First-principles data

Rb2K2Nb2O7 (P-3m1) by r²SCAN+rVV10 -> density 3.33 g/cm³, energy above competing phases 154 meV/atom, cohesive energy 5.26 eV/atom
Si2B3P3 (R3m) by DFT (r2SCAN) -> density 2.78 g/cm³, energy above competing phases 164 meV/atom
SrPt5 (P6/mmm) by DFT (r2SCAN) -> density 15.75 g/cm³, cohesive energy 5.63 eV/atom, states at Fermi level 0.50 per eV per atom [measured: density = 16.14 g/cm³ (Cu5Ca type)]
Cs2TaVN4 (I-4) by DFT (LDA) -> density 6.14 g/cm³